First-principles data

Formula  Space group  System  Functional  Calculated VBM–CBM gap [eV]  expt.
trigonal GaScYN3  P3m1  uniaxial [1-100] strain of +0.5%  DFT-PBEsol  0.72  -
orthorhombic AlCuMo  Fmmm  -  r²SCAN+rVV10  0.00  -
6H-ZnS  P6_3mc  at 4.5 GPa  DFT-HSE06  3.57  ZnS (6H, P63mc) at ambient pressure: band gap = 3.84 eV
trigonal Sr2BaO3  P-3m1  -  DFT-HSE06  4.18  -
rhombohedral GeBiTe3  R-3  +4.5% [1-100] uniaxial strain, lateral dimensions fixed  DD-r²SCANH  0.76  -
rhombohedral ordered MgSe0.25Te0.75  R3m  biaxial ε∥ = -2.4%, (0001) plane  PBEsol+D3  1.96  -
tetragonal AuMnTiHf  P4mm  using the HfTiMnNi cell parameters  DFT-HSE06  0.00  -
monoclinic Y2Ge2O7  C2/m  biaxial ε∥ = +2%, (001) plane  evGW0@r²SCAN  6.62  -
hexagonal CuS  P6_3mc  biaxial ε∥ = -2.4%, (0001) plane  DFT-r2SCAN  0.00  -
chalcopyrite AlAgSe2  -  uniaxial [100] strain of +2%  DD-RSH-CAM  2.81  unstrained AlAgSe2 (chalcopyrite, I-42d): band gap = 2.55 eV
NaAsTe2  R-3m  -  r²SCANh  1.39  -
orthorhombic Al2Mo  Cmcm  -  DFT-HSE06  0.00  Al2Mo (phase not stated): band gap = 0 eV (metallic, no gap)